First-principles data

compound & space group & system & theory & remark & result \\
\hline
orthorhombic aluminum vanadium oxide (AlVO$_{4}$) & Pnc2 & point defect N$_{\mathrm{O}}$ (next to 2 Al and 1 V), 1 in 16 & r2SCAN+D3(BJ)-ATM & - & net spin moment of the cell 1 μB; largest spin moment on one atom 0.675 μB \\
rhombohedral Al$_{5}$In$_{3}$PAs$_{7}$ & R3m & point defect Vac$_{\mathrm{As}}^{×}$ (site 1 of 7), 48-atom cell & HSE & doubtful: the k-mesh, or the interpolation on it, may be too coarse & net spin moment of the cell 1 μB \\
CsInBr2 & C2/c & neutral Br vacancy, 32-atom cell & r²SCAN & - & net spin moment of the cell 1 μB; largest spin moment on one atom 0.161 μB \\
Ba2HfSe4 & P21/m & Ta substituting for Hf, 1 in 4 & SOGGA11 & - & net spin moment of the cell 1 μB; largest spin moment on one atom 0.429 μB \\
zinc-blende CdSe & F-43m & Zr substituting for Cd, 1 in 16 & r2SCAN+D3(BJ)-ATM & doubtful: the moment doesn't fit the electron count, so bands are partly filled on this k-mesh & net spin moment of the cell 1.83 μB; largest spin moment on one atom 0.962 μB \\
orthorhombic tantalum oxide (Ta$_{2}$O$_{5}$) & Pmmn & point defect Ce$_{\mathrm{Ta}}$, 12.5% Ce & PBEsol+U & doubtful: the moment doesn't fit the electron count, so bands are partly filled on this k-mesh & net spin moment of the cell 0.626 μB; largest spin moment on one atom 0.072 μB \\
orthorhombic strontium tin oxide (SrSnO$_{3}$) & Cmcm & point defect Bi$_{\mathrm{Sn}}$, 1 in 6 & r²SCAN & doubtful: the moment doesn't fit the electron count, so bands are partly filled on this k-mesh & net spin moment of the cell 0.778 μB; largest spin moment on one atom 0.116 μB \\
trigonal cesium silver zirconium fluoride (CsAgZrF$_{6}$) & P312 & point defect Vac$_{\mathrm{F}}^{×}$, 54-atom cell & r2SCAN+D3(BJ)-ATM & - & net spin moment of the cell 1 μB; largest spin moment on one atom 0.130 μB \\
monoclinic hafnium sulfide (HfS$_{3}$) & P2$_{1}$/m & point defect Bi$_{\mathrm{Hf}}$, 1 in 8 & r2SCAN+rVV10 & - & net spin moment of the cell 1 μB; largest spin moment on one atom 0.117 μB \\
cubic copper nitride (Cu$_{3}$N) & Pm$\bar{3}$m & point defect Mn$_{\mathrm{Cu}}$, 1 in 24 & BEEF-vdW & - & net spin moment of the cell 4 μB; largest spin moment on one atom 3.659 μB \\
cubic Mg$_{6}$SiO$_{8}$ & Fm$\bar{3}$m & point defect Sb$_{\mathrm{Mg}}$, 1 in 12 & PBEsol+D3 & doubtful & net spin moment of the cell 0.278 μB; largest spin moment on one atom 0.119 μB \\
rhombohedral Al$_{4}$InAsSb$_{4}$ & R3m & point defect Vac$_{\mathrm{Sb}}^{×}$ (site 2 of 4), 70-atom cell & r²SCAN & doubtful & net spin moment of the cell 0.500 μB; largest spin moment on one atom 0.076 μB \\
perovskite VYO$_{3}$ & Pnma & point defect As$_{\mathrm{O}}$ (4-fold site), 1 in 24 & r²SCAN & - & net spin moment of the cell 15 μB; largest spin moment on one atom 1.602 μB \\
Sn2As2Te5 & P-3m1 & Cl substituting for Te (next to 3 As and 3 Sn), 1 in 20 & DFT-LDA & doubtful & net spin moment of the cell 0.163 μB; largest spin moment on one atom 0.008 μB \\
La2GeI2 & R-3m & Te substituting for I, 12.5% Te & HSE & doubtful & net spin moment of the cell 0.000 μB; largest spin moment on one atom 0.000 μB \\
Cd2AlBiO6 & R3 & neutral Cd vacancy (site 1 of 2), 40-atom cell & r2SCAN+D3(BJ)-ATM & - & net spin moment of the cell 2 μB; largest spin moment on one atom 0.182 μB \\
tetragonal rubidium sodium iridium chloride (Rb$_{2}$NaIrCl$_{6}$) & I4/m & point defect Vac$_{\mathrm{Cl}}^{×}$ (6-fold site), 30-atom cell & mTASK & - & net spin moment of the cell 1.011 μB; largest spin moment on one atom 0.702 μB \\
brownmillerite Al$_{2}$Ca$_{2}$O$_{5}$ & - & point defect Gd$_{\mathrm{Ca}}$, 1 in 8 & r²SCAN & - & net spin moment of the cell 8 μB; largest spin moment on one atom 6.843 μB \\
LiScTi2O6 & R3 & neutral Li-on-Sc antisite, 40-atom cell & GGA-PBEsol & - & net spin moment of the cell 2 μB; largest spin moment on one atom 0.218 μB \\
Ba2OsInO6 & Fm-3m & K substituting for Ba, 1 in 6 & r2SCAN+D3(BJ) & not the ground state & net spin moment of the cell 8 μB; largest spin moment on one atom 1.488 μB \\
monoclinic scandium indium gallium nitride (Sc$_{2}$In$_{3}$Ga$_{3}$N$_{8}$) & Cm & point defect Vac$_{\mathrm{In}}^{×}$ (site 2 of 3), 32-atom cell & optPBE-vdW & - & net spin moment of the cell 3.001 μB; largest spin moment on one atom 0.540 μB \\
Mg2C & Fm-3m & Rh substituting for Mg, 2.5% Rh & EV93 & doubtful: the cell's symmetry or starting geometry may have kept it from a lower structure & net spin moment of the cell 2.992 μB; largest spin moment on one atom 1.132 μB \\
cubic VAl$_{12}$ intermetallic & Im$\bar{3}$ & point defect Va$_{\mathrm{Al}}^{×}$, 52-atom cell & r²SCAN & doubtful & net spin moment of the cell 6.436 μB \\
BaMgAsF & P4/nmm & Si substituting for As, 1 in 8 & HSE & doubtful & net spin moment of the cell 1 μB; largest spin moment on one atom 0.185 μB \\